Computed values

Formula	Symmetry	Case	Functional	Result
GeSb₂O₇	P2₁/c	-	r2SCAN+rVV10	total magnetic moment per atom 0.00 μB per atom
Ni₂Co₅	C2/m	(421) slab	DFT (r2SCAN)	E_vac − E_F 4.42 eV
CoCaSi	P4/nmm	double counting: fixed, bands: r2scan, kelvin: 600	r2SCAN+DMFT at 600 K with a fixed double counting, paramagnetic	DMFT-calculated electronic gap of the paramagnet 0.0 eV
Y3NiO6	Pbam	-	r2SCAN+U	enthalpy of formation -3.13 eV atom⁻¹
Al₅Sb₄P	I4/mmm	-	r2SCAN+rVV10	total magnetic moment per atom 0.00 μB per atom
SnCu₂O₅	C2/c	-	r2SCAN+rVV10	max. atomic moment 0.91 Bohr magnetons; magnetisation μ_0M 0.00 T; energy of the lowest non-ferromagnetic order relative to the ferromagnetic state -82 meV per magnetic atom
GeIrF₈	Pc	-	r2SCAN+rVV10	volume per atom 12.0 Å³/atom
LiAsSe2	Cc	-	r2SCAN+rVV10	shear modulus 18 GPa; elastic modulus 43 GPa
Pd2InF7	C2221	-	DFT (r2SCAN)	decomposition energy (negative if stable) 30 meV per atom; cohesive energy (E_coh) 3.61 eV atom⁻¹
BaFe2O3(OH)2·9H2O	P-1	-	r2SCAN+rVV10	theoretical electronic band gap 2.54 eV
orthorhombic NbO₅P	-	(100) slab	DFT (r2SCAN)	E_vac − E_VBM 9.08 eV
IrNi₂Fe₂	Pmmm	-	DFT (r2SCAN)	volume per atom 12.0 Å³/atom
CuGaSi2	I4/mmm	-	DFT (r2SCAN)	crystallographic density D_x 5.05 g/cm3; decomposition energy (negative if stable) 227 meV per atom; cohesive energy (E_coh) 3.85 eV atom⁻¹; total density of states (TDOS) at E_F 0.30 per eV per atom
Tl₃In₂O₁₀H₅	Pmn2₁	-	hybrid DFT (HSE06)	theoretical electronic band gap 1.93 eV
BrF5	Cmc21	-	hybrid DFT (HSE06)	theoretical electronic band gap 5.27 eV
NaScGaZr2N5	R3m	-	hybrid DFT (HSE06)	theoretical smallest direct band-gap energy E_g,dir 2.54 eV; theoretical band gap including spin-orbit coupling 1.99 eV